{"compound": "Ge(TeO3)2", "space_group": "P21/c", "system": "(001) surface", "method": "r²SCAN+rVV10", "surface energy γ [J/m^2]": 0.97}
{"compound": "Mg3B4O", "space_group": "R-3m", "method": "anisotropic Eliashberg theory in r²SCAN", "T_c (anisotropic Eliashberg, r2SCAN) [K]": 36.6}
{"compound": "Ba3Ga3N5", "space_group": "P-1", "method": "DFT-HSE06", "calculated VBM–CBM gap [eV]": 2.36}
{"compound": "SrHg3Ti4O12 (strontium mercury titanium oxide)", "space_group": "R-3", "system": "gap: HSE06, wavelength: 450, thickness: 500", "method": "r²SCAN with independent particles and HSE06's gap, where absorption reaches 1 per μm", "photon energy at α = 1 × 10⁴ cm⁻¹ [eV]": 3.67}
{"compound": "ordered Cd0.25Zn0.75Se", "space_group": "Pmn21", "method": "r²SCAN+rVV10", "average volume per atom [Å³/atom]": 23.8}
{"compound": "Cu-Ag compound Cu7Ag", "space_group": "Fm-3m", "method": "DFT-r2SCAN", "total magnetic moment per atom [μB/atom]": 0.00}
{"compound": "TlMg2SbO6", "space_group": "R3", "method": "DFT-HSE06", "calculated minimum direct band gap [eV]": 2.88}
{"compound": "NH4WO3", "space_group": "P-4m2", "system": "(110) surface plane", "method": "DFT-r2SCAN", "E_vac − E_F [eV]": 2.24}
{"compound": "Ti3NiN (titanium nickel nitride)", "space_group": "Cmcm", "method": "DFT-r2SCAN", "total magnetic moment per atom [μB/atom]": 0.00}
{"compound": "LiBe2AlGe4S8Cl8", "space_group": "C2", "method": "DFT-r2SCAN", "average volume per atom [Å³/atom]": 25.2}
{"compound": "GaGeAs2", "space_group": "P-3m1", "method": "r²SCAN+rVV10", "total magnetic moment per atom [μB/atom]": 0.00}
{"compound": "PbSnGeSe3", "space_group": "P3m1", "method": "r²SCAN+rVV10", "total magnetic moment per atom [μB/atom]": 0.00}